First-principles data

DFT-PBEsol run on V2Ti (I4/mmm) finished: V/N = 14.2 A^3/atom
DFT-HSE06 run on Cu4CdSi2S7 (Cc) finished: computed bandgap energy = 2.60 eV
DFT-r2SCAN run on La2NiO4 (Cmce) finished: total magnetic moment per atom = 0.00 μB/atom
G0W0@r2SCAN run on MgZn2Te3 (Cc) finished: computed G0W0 band gap = 2.92 eV
DFT-r2SCAN run on rhenium monosilicide(112) surface (P4/nmm) finished: electron work function = 4.99 eV
DFT-r2SCAN run on HgTh2(312) surface (I4/mcm) finished: surface energy per unit area = 1.13 J/m^2
DFT-HSE06 run on Al4GeO8 (C2/m) finished: total magnetic moment per atom = 0.00 μB/atom
r2SCAN+rVV10 run on Cs2AsTe3(010) surface (P21/c) finished: surface energy per unit area = 0.29 J/m^2
r2SCAN, harmonic run on Pt7Ca8CF48 (R-3) finished: lowest zone-centre optical mode frequency calculated with r2SCAN (negative if imaginary) = 30 cm^-1, highest Γ-point phonon frequency without LO-TO splitting (r2SCAN) = 718 cm^-1, softest cell-doubling zone-boundary phonon in r2SCAN (imaginary frequencies given as negative) = 21 cm^-1, most negative vibrational frequency with the r2SCAN meta-GGA (0 if all frequencies are real) = 0 cm^-1, maximum phonon wavenumber at the r2SCAN level = 729 cm^-1, first moment of the normalized r2SCAN phonon density of states = 296 cm^-1
DFT-r2SCAN run on BaPd3Ag2 (Cmmm), (021) surface finished: electron work function = 3.74 eV
DFT-r2SCAN run on Sn2InNi2Co2Sc (P-4m2) finished: ρ = 8.56 g/cm³, energy above the convex hull of competing phases = 161 meV atom⁻¹, E_coh = 4.12 eV atom⁻¹, electronic DOS g(E_F) = 0.51 per eV per atom
DFT-r2SCAN run on TaSc4N5 (P63/mmc) finished: compression modulus = 244 GPa